- Sn3MgO4 (#38), strained +1.5% in shear between [010] and [100]: LDA (VWN) calculated band-gap energy 0.80 eV